Simulation summary

We ran r2SCAN+rVV10 on a Ti atom (in C9H21O6Ti; bonded to 3 O, and to 2 O of the surface) of the adsorbed product of the step O-Ti(OiPr)3* + O3 → O-Ti(OiPr)2(OCMe2-OOOH)* (earlier: Ti(OiPr)4 binds at O-H and loses OiPr as iPrOH) on hydroxylated anatase TiO2(001) at a terminal OH coverage of 4.7 nm⁻² (0.78 nm⁻² coverage) (remark: the real surface's full reconstruction is left out; the product may have lower forms) and found that its shortest bond length Ti-O is 1.79 Å, its longest bond length Ti-O is 1.89 Å, its shortest bond length Ti-O (to the surface) is 1.87 Å, its longest bond length Ti-O (to the surface) is 2.20 Å and its height above the adsorbate-free surface's top heavy atom is 1.3 Å.